Calculated properties

## Σ29 (423)[11-2] symmetric tilt grain boundary in fluorite CoSi2
DFT-r2SCAN results
minimum Co-Co distance: 2.51 Å
d_min(Co-Si): 2.15 Å
minimum Si-Si distance: 2.23 Å